DFT results

DFT (PBEsol) gives InScN2 [P-4m2] an elastic constant C13 of 122.8 GPa, an elastic constant C33 of 166.1 GPa, an elastic constant C44 of 60.84 GPa, a Poisson's ratio (Hill average) of 0.359, a longitudinal speed of sound in a polycrystal of 6.154 km/s and a transverse speed of sound in a polycrystal of 2.888 km/s.
DFT (PBEsol) predicts that Ag2CuTi [#156] has an elastic constant C13 of 88.92 GPa, an elastic constant C33 of 206.9 GPa, an elastic constant C44 of 31.59 GPa, a Drude plasma energy (mean over directions) of 4.910 eV, a Drude plasma energy (in the basal plane) of 5.622 eV and a Drude plasma energy (along c) of 3.019 eV.
DFT (PBEsol) predicts that RuCuNb2 [P4/mmm] has an elastic constant C13 of 189.3 GPa, an elastic constant C33 of 243.2 GPa, an elastic constant C44 of 75.03 GPa, a Poisson's ratio (Hill average) of 0.382, a longitudinal speed of sound in a polycrystal of 5.412 km/s and a transverse speed of sound in a polycrystal of 2.365 km/s.
DFT (PBEsol) predicts that LaGa2 [#191] has an elastic constant C13 of 40.13 GPa, an elastic constant C33 of 105.7 GPa, an elastic constant C44 of 60.19 GPa, a Poisson's ratio (Hill average) of 0.195, a longitudinal speed of sound in a polycrystal of 4.728 km/s and a transverse speed of sound in a polycrystal of 2.910 km/s.